Simulation summary

Within r2SCAN+SOC, the (001) PdCuSn surface (I4/mmm) (slab thickness = 6.8 Å) is found to have a surface energy σ of 0.8 J m-2.
A thin film exposing the (11-20) face of MgScIr2Ga2 (thickness ≈ 9 Å, Ge substituted for the outermost Ga) was studied in PBEsol (remark: doubtful), where its vacuum work function equals 4.4 eV.
Within PET-MAD-S 1.6 (machine-learned potential), Ti2IrRh (Cmcm) is found to have a volume per atom of 15 Å³ per atom.
the (10-10) Sr2CaAg3 surface (P-3m1) (slab thickness = 13.9 Å) was studied in r²SCAN, where its density of states N(E) averaged over approximately E_F ± 0.2 eV equals 0.782 states/eV per atom.